{"formula": "dissociation of adsorbed CpH into adsorbed Cp and H on Mo(111)", "xc": "harmonic transition-state theory on rev-vdW-DF2", "remark": "this method missed its lab check on barriers", "log10 k_fwd (s⁻¹) at 200 °C": 10.0, "log10 k_fwd (s⁻¹) at 300 °C": 10.6, "log10 k_fwd (s⁻¹) at 400 °C": 11.0, "log10 of the backward rate constant in site⁻¹ s⁻¹ at 300 °C and unit coverages": 3.5, "log10 of the reaction probability per gas-surface collision at 300 °C": 0.0}
{"formula": "the reaction Ru(chd)* + O* → Ru(cyclo[CH2CHCHCHCHCH])* + OH* on Ru(0001)", "case": "chd: 1,3-cyclohexadiene", "xc": "harmonic transition-state theory on optB88-vdW//rev-vdW-DF2", "remark": "the same calculation in rev-vdW-DF2 missed its lab check on barriers", "log10 k_fwd (s⁻¹ per site, unit coverages) at 200 °C": -0.2, "log10 k_fwd (s⁻¹ per site, unit coverages) at 300 °C": 2.2, "log10 k_fwd (s⁻¹ per site, unit coverages) at 400 °C": 3.8, "log10 of the backward rate constant in site⁻¹ s⁻¹ at 300 °C and unit coverages": 5.4}